crystal & space group & system & theory & remark & interstitial S–vacancy binding energy without zero-point correction (positive = attractive) [eV] & vacancy trap binding energy for the sulfur interstitial (attraction positive, r2SCAN ZPVE included) [eV] \\
\hline
IrO₂ & P4₂/mnm & S bound to the Ir vacancy, S next to 3 O & RPBE on rescaled r2SCAN geometries & not checked against measurements & 4.07 & 4.09 \\
MoN & Pnma & S bound to the Mo vacancy, S next to 5 Mo and 4 N, host N displaced off the lattice sites & PBEsol on rescaled r2SCAN geometries & not checked against measurements; the small cell strains the interstitial, raising its energy & 1.38 & 1.39 \\